DFT results

| compound | symmetry | case | theory | remark | result |
|---|---|---|---|---|---|
| Ti₂Pt₂SnSi | Pm | Ge-on-Si substitution (Ge_Si), 1b lattice site, (x, y, z) = (0.62, 0.5, 0.37), growth limit where this defect forms most easily | r²SCAN with HSE06 band edges | Its formation energy is below zero at every Fermi level, so either the crystal takes up this defect in bulk, or a competing phase that would limit it isn't listed | formation energy with Fermi level at valence band top (charge 0) -0.12 eV |
| CsSi(P₂O₇)F | P2₁ | As-on-Si substitution (As_Si), at the chemical potential limit most favorable to the defect | r²SCAN with HSE06 band edges | further charges may be stable | formation energy with Fermi level at valence band top (charge +1) -2.28 eV; formation energy with Fermi level at valence band top (charge 0) 0.85 eV; formation energy with Fermi level at valence band top (charge -1) 4.31 eV |
| AgInGeTe₄ | I4̄ | Cr-on-In substitution (Cr_In), at the chemical potential limit most favorable to the defect | r²SCAN+rVV10 with HSE06 band edges | - | formation energy with Fermi level at valence band top (charge +2) 1.43 eV; formation energy with Fermi level at valence band top (charge +1) 1.02 eV; formation energy with Fermi level at valence band top (charge 0) 1.20 eV; formation energy with Fermi level at valence band top (charge -1) 1.90 eV; formation energy with Fermi level at valence band top (charge -2) 3.16 eV |
| Cu₄SiP₈ | I4₁/a | S-on-P substitution (S_P), 16f site at (0.09, 0.14, 0.37), most favorable growth conditions for the defect | r²SCAN with HSE06 band edges | - | formation energy with Fermi level at valence band top (charge +1) 0.24 eV; formation energy with Fermi level at valence band top (charge 0) 1.50 eV; formation energy with Fermi level at valence band top (charge -1) 2.99 eV |